Computed values

a free-standing (011) film of 8 cation layers cut from polar orthorhombic (Pca21) HfO2, polar axis c, with 1 × (O replaced by NH) on each face per 37 Å² cell by r²SCAN on r²SCAN+rVV10 geometries (remark: not checked against measurements; includes the effect of the field from its faces' net charge; it may have no barrier to the lower form; only metastable) → excess energy per surface area (mean of both faces, relative to the crystal and free NH3 and H2O at 0 K) 2.358 J/m², energy relative to the bulk monoclinic (P21/c) phase and free NH3 and H2O at 0 K 744.8 meV per cation
polar o-phase (Pca21) Hf₀.₅Zr₀.₅O₂ (100) film with 6 layers of metal ions and vacuum on both sides, pristine surfaces, after in-plane lattice relaxation, polar axis [001], Hf and Zr occupying alternate planes, areas and face polarity assigned from the unrelaxed cut by one-shot HSE06 on r²SCAN+rVV10 orbitals and geometries (remark: not checked against measurements; the film left that phase as it relaxed, and what it became depends on the search) → excess energy per surface area (mean of both faces, relative to the crystal) 1.030 J/m², energy relative to the bulk monoclinic (P21/c) phase 339.3 meV per cation
vacuum-separated ZrO₂ (001) slab containing 6 cation planes and constructed from the tetragonal structure (space group P42/nmc), indexed with a = 3.6 Å, b = 3.6 Å, c = 5.2 Å, coverage of 1 HCl per 26 Å² on each surface by LDA on r²SCAN+rVV10 geometries (remark: not checked against measurements; the film left that phase as it relaxed, and what it became depends on the search) → excess energy per surface area (mean of both faces, relative to the crystal and free HCl at 0 K) 0.238 J/m², energy relative to the bulk monoclinic (P21/c) phase and free HCl at 0 K 118.8 meV per cation, energy change from the bare film (per HCl taken up, negative if favorable) -2.300 eV